PBE run on anti-CdI2-type Ti2O (P-3m1), (10-10) surface, 7.7 Å film finished: avg. NN distance rNN = 2.061 Å, slab thickness between the outermost nuclei = 6.434 Å, shortest nearest-neighbor distance = 1.996 Å
PBEsol run on ordered Sn0.25Ge0.75 (R3m, No. 160), neutral V_Sn defect, Sn-rich limit, 28-atom supercell finished: formation energy E_f = 1.97 eV
GFN1-xTB (tight binding) run on ordered Ge0.5Si2.5N4 (I-4, No. 82), neutral Ge_Si defect (site 1 of 2), 28 atoms per supercell finished: calculated max. energy gap near EF = 3.738 eV, calculated occupied-unoccupied gap = 3.738 eV
PBEsol run on ordered W0.25Mo0.75N (P-3m1, No. 164), neutral V_Mo defect (site 1 of 2), 32 atoms per supercell (remark: doubtful: the average over energy may be far from the value at the Fermi level itself, and can even change the other way) finished: electronic density of states near the Fermi level (within about 0.4 eV) = 0.390 states/eV per atom
PBE+D3(BJ) run on NbWS4 (Cm, No. 8) finished: a-axis lattice constant = 11.91 Å, unit-cell parameter b = 3.230 Å, c = 5.608 Å, density ρ = 6.316 g cm⁻³, avg. NN distance rNN = 2.417 Å, ∠(a, c) of the conventional cell = 99.17 °
PBEsol run on (11-20)-oriented GeSiCSn surface (R3m, No. 160), t_film = 3.8 Å finished: calculated energy band gap = 0.82 eV
PBEsol run on ordered Mg0.5Zn0.5Se (P3m1, No. 156), Cd_Zn defect, 1 of 9 replaced finished: ΔE_sub = 0.12 eV
r2SCAN run on (100)-oriented Ga5PAs2Sb2 surface (Imm2, No. 44), t_film = 6.3 Å finished: E_vac − E_CBM = 4.61 eV